| Formula | System | Functional | Remark | Result |
|---|---|---|---|---|
| formation of Hf(GeH₂F)F₃ from HfF₄ and GeH₂ via gas-phase insertion | - | ωB97X-D3(BJ) | the bond is only partly broken in the product | ΔSr(T = 298 K, P = 1 bar) -137.8 J/(mol K); vibrational zero-point term in ΔrH 12.3 kJ mol⁻¹ |
| vapor-phase conversion of GeH₄ and BCl₃ into GeH₃Cl and BHCl₂ by exchange of ligands | - | ωB97X-D3(BJ) | - | ΔSr(T = 298 K, P = 1 bar) 24.9 J/(mol K); vibrational zero-point term in ΔrH 5.5 kJ mol⁻¹ |
| gas-phase ligand exchange Ti(N(CH₃)₂)4 + BCl₃ → Ti(N(CH₃)₂)3Cl + BCl₂N(CH₃)₂ | - | ωB97X-D3(BJ) | - | ΔSr(T = 298 K, P = 1 bar) 0.3 J/(mol K); vibrational zero-point term in ΔrH 9.3 kJ mol⁻¹ |
| gas-phase ligand exchange Ni(CH2CHCH2)Cp + In(CH3)3 → Ni(CH3)Cp + In(CH2CHCH2)(CH3)2 | - | ωB97X-D3(BJ) | - | ΔSr(T = 298 K, P = 1 bar) 43.2 J/(mol K); vibrational zero-point term in ΔrH -4.7 kJ mol⁻¹ |
| the gas-phase silylation MoF5 + SiH4 → Mo(SiH3)F4 + HF | - | ωB97X-D3(BJ) | - | ΔSr(T = 298 K, P = 1 bar) 7.7 J/(mol K) |
| the gas-phase abstraction MoO2Cl2 + GeH3 → MoO2Cl + GeH3Cl | - | ωB97X-D3(BJ) | - | ΔSr(T = 298 K, P = 1 bar) 17.7 J/(mol K); vibrational zero-point term in ΔrH 5.7 kJ mol⁻¹ |
| reaction of MoCl₂F₃ with HF to form MoClF₄ and HCl in the gas phase | - | ωB97X-D3(BJ) | - | ΔSr(T = 298 K, P = 1 bar) -2.3 J/(mol K); vibrational zero-point term in ΔrH -4.3 kJ mol⁻¹ |
| gas-phase reaction of IrCl₃ with CH₃CH₂I giving the oxidative-addition product Ir(C₂H₅)Cl₃I | - | ωB97X-D3(BJ) | the path may end in a higher isomer of the product | ΔSr(T = 298 K, P = 1 bar) -196.2 J/(mol K); vibrational zero-point term in ΔrH 2.4 kJ mol⁻¹ |
| gas-phase protolytic ligand exchange between TaCl₅ and CH₃C(O)OH forming Ta(CH₃C(O)O)Cl₄ and HCl | - | ωB97X-D3(BJ) | - | ΔSr(T = 298 K, P = 1 bar) -28.9 J/(mol K); vibrational zero-point term in ΔrH -11.6 kJ mol⁻¹ |
| gas-phase reaction Hf(OMe)4 + NH3 → Hf(NH2)(OMe)3 + MeOH | - | PBE0-D3(BJ) | not checked against measurements | reaction entropy change at 298 K, 1 bar 37 J/(mol K) |
| the gas-phase protolysis Sc(Me-amd)3 + HCl → Sc(Me-amd)2Cl + HMe-amd | HMe-amd: N,N'-dimethylacetamidine, Me-amd: N,N'-dimethylacetamidinate | ωB97X-D3(BJ) | - | ΔSr(T = 298 K, P = 1 bar) 55.2 J/(mol K); vibrational zero-point term in ΔrH 14.7 kJ mol⁻¹ |
| reaction of Mo(CH₂CHCH₂)₄ with N₂H₄ to form Mo(CH₂CHCH₂)₃(NH₂NH) and CH₃CHCH₂ in the gas phase | - | ωB97X-D3(BJ) | - | ΔSr(T = 298 K, P = 1 bar) 27.9 J/(mol K); vibrational zero-point term in ΔrH -5.2 kJ mol⁻¹ |